DFT results

Crystal; Space group; Case; Functional; Remark; Result; measured
ZnAl10O16; R3m; -; the Bethe-Salpeter equation for an X-ray absorption spectrum (on r²SCAN's bands); at one of O's 8 sites; cross-section at the first peak of the O K edge by the Bethe-Salpeter equation 1.44 Mb; -
xenotime-type scandium orthoarsenate; -; -; hybrid DFT (HSE06); -; computed band gap 6.1 eV; -
Cd5Al2Te8; I-4m2; -; r²SCAN+rVV10; -; formation energy -0.5 eV/atom; -
rhombohedral Mn2Fe5Al; No. 166; -; DFT (r2SCAN); -; computed band gap 0.0 eV; -
β-iron monoboride; No. 62; -; DFT (r2SCAN); -; "root-mean-square Fermi velocity 2.72 10⁵ m/s; plasma frequency along a 2.26 eV; plasma frequency along b 3.38 eV; plasma frequency along c 3.69 eV"; -
Mg3Zn2Ga3; Pmmm; -; DFT (r2SCAN); -; "density 4.92 g/cm³; energy above competing phases 100 meV/atom; cohesive energy 2.14 eV/atom; states at Fermi level 0.33 per eV per atom"; -
tetragonal FeAl4Si; No. 140; -; DFT (r2SCAN); -; "density 3.56 g/cm³; energy above competing phases 34 meV/atom; cohesive energy 4.08 eV/atom; states at Fermi level 0.08 per eV per atom"; -
tetragonal Sc5Bi4Te; No. 87; -; Ziman's formula (on r²SCAN's electron-phonon coupling, with PBEsol's spin-orbit correction); -; rise of the phonon-limited resistivity with temperature at 300 K 0.362 % per K; -
Sc2Co2Al; Immm; -; DFT (r2SCAN); -; formation energy -0.4 eV/atom; -
LiTi3O6; C2/m; -; DFT (r2SCAN); -; "density 3.95 g/cm³; energy above competing phases 13 meV/atom; cohesive energy 6.42 eV/atom; states at Fermi level 0.11 per eV per atom"; -
orthorhombic Sr2AuGe3; No. 69; -; DFT (r2SCAN); -; formation energy -0.7 eV/atom; -
chalcopyrite cadmium germanium diarsenide; -; temperature: 300; DFT (r2SCAN); -; "lattice thermal conductivity in its best direction at 300 K by the Boltzmann equation in r2SCAN 7.37 W/(m K); mean lattice thermal conductivity with one isotope of each element at 300 K by the Boltzmann equation in r2SCAN 7.34 W/(m K); share of the heat-carrying phonons' scattering that is by four-phonon collisions at 300 K by the Boltzmann equation in r2SCAN 13.2 %; free path beyond which half of the heat is carried at 300 K by the Boltzmann equation in r2SCAN 239.7 nm; lattice thermal conductivity along a at 300 K by the Boltzmann equation in r2SCAN 7.20 W/(m K); lattice thermal conductivity along b at 300 K by the Boltzmann equation in r2SCAN 7.20 W/(m K)"; thermal conductivity = 4.18 W/(m K) (single crystal, in the basal plane)
tetragonal Sr4As2O; No. 139; (0 0 1) slab; DFT (r2SCAN); -; surface energy 0.6 J/m2; -
AlNb3N4; Pm-3m; -; DFT (r2SCAN); -; "shear modulus 66 GPa; Young's modulus 183 GPa"; -
tetragonal Nb4O5; No. 137; -; DFT (PBEsol); -; bulk modulus 248 GPa; -
zinc-blende aluminium antimonide; -; temperature: 300, mass of: Al, mass: 69.7; Boltzmann equation in r²SCAN+rVV10, with Al's mass set to 69.7; -; "mean lattice thermal conductivity at 300 K by the Boltzmann equation in r2SCAN, with one element's mass changed 52.94 W/(m K); lattice thermal conductivity in its best direction at 300 K by the Boltzmann equation in r2SCAN, with one element's mass changed 52.94 W/(m K); lattice thermal conductivity in its worst direction at 300 K by the Boltzmann equation in r2SCAN, with one element's mass changed 52.94 W/(m K); ratio of the best direction's lattice thermal conductivity to the worst's at 300 K by the Boltzmann equation in r2SCAN, with one element's mass changed 1.00; mean lattice thermal conductivity with one isotope of each element at 300 K by the Boltzmann equation in r2SCAN, with one element's mass changed 53.78 W/(m K); mean width of the phonons, as a share of their frequency, at 300 K by the Boltzmann equation in r2SCAN, with one element's mass changed 0.47 %"; -
hexagonal HfNiGa; No. 189; (10-11) slab, without spin polarization; DFT (r2SCAN); -; surface energy 2.1 J/m2; -
cubic Mn3GeC; No. 221; -; DFT (r2SCAN); -; formation energy -0.1 eV/atom; -
tetragonal HfCd; No. 129; -; r²SCAN+rVV10; -; "spin polarisation of the current, negative for the minority spin 0.00 %; root-mean-square Fermi velocity 5.76 10⁵ m/s; lowest plasma frequency of any direction 4.14 eV; resistivity times mean free path 15.2 10⁻¹⁶ Ω m²; resistivity times mean free path, along the best axis 14.0 10⁻¹⁶ Ω m²; resistivity times mean free path, along the worst axis 18.5 10⁻¹⁶ Ω m²"; -
Pr4AsS3; R-3m; no spin; DFT (r2SCAN); -; formation energy -2.2 eV/atom; -
trigonal Mg2Ga2SeS4; No. 164; -; r²SCAN+rVV10; -; volume 21 Å³/atom; -
tetragonal Ti4CoAg; No. 123; (0 0 1) slab; DFT (r2SCAN); -; surface energy 1.4 J/m2; -
La3BiO6; I213; (110) surface; DFT (r2SCAN); -; surface energy 0.8 J/m2; -
trigonal Pb2Sb2Te4S; No. 164; -; r²SCAN+rVV10; -; "shear modulus 22 GPa; Young's modulus 55 GPa"; -